First-principles data

Task: estimate the r²SCAN+rVV10 result for Rb3TaS4 [Pnma].
Answer: net spin moment 0.00 μB per atom

Q: What does r2SCAN meta-GGA give for Fe3Ge2As [P6/mmm]?
A: The net spin moment is 0.00 μB per atom.

Q: What does r²SCAN+U give for YFe4O6 [R-3m]?
A: The net spin moment is 0.00 μB per atom.

Task: estimate the r2SCAN meta-GGA result for tetragonal ZnCuRbS₂ [#119].
Answer: net spin moment 0.00 μB per atom

Task: estimate the r²SCAN+rVV10 result for elpasolite YNaRb₂F₆ [#225].
Answer: net spin moment 0.00 μB per atom

Task: estimate the r2SCAN meta-GGA result for monoclinic Fe₃Ni₆Si₃O₁₆ [#8].
Answer: net spin moment 0.00 μB per atom

Q: What does r2SCAN meta-GGA give for tetragonal PtLaSi₃ [#107]?
A: The net spin moment is 0.00 μB per atom.

Task: estimate the r²SCAN+rVV10 result for rock salt scandium monoselenide [#225].
Answer: net spin moment 0.00 μB per atom

Task: estimate the r2SCAN meta-GGA result for monoclinic TcVAc₂O₆ [#14].
Answer: net spin moment 0.00 μB per atom

Q: What does r²SCAN+U give for VO2F [Cc]?
A: The net spin moment is 0.00 μB per atom.

Q: What does r²SCAN+rVV10 give for orthorhombic Bi₂RbIF₆ [#65]?
A: The net spin moment is 0.00 μB per atom.

Q: What does r2SCAN meta-GGA give for orthorhombic SnPt₂La₂ [#65]?
A: The net spin moment is 0.00 μB per atom.

Task: estimate the r2SCAN meta-GGA result for NaTi2S4 [R-3m].
Answer: net spin moment 0.14 μB per atom

Task: estimate the GGA-PBE result for tetragonal Mg₄GdCa₄ [#139].
Answer: net spin moment 0.00 μB per atom

Q: What does r2SCAN meta-GGA give for rhombohedral Be₁₆C₃N₇ [#166]?
A: The net spin moment is 0.00 μB per atom.

Task: estimate the r2SCAN meta-GGA result for Al2(HPO4)(H2PO4)(PO4) [P1].
Answer: net spin moment 0.00 μB per atom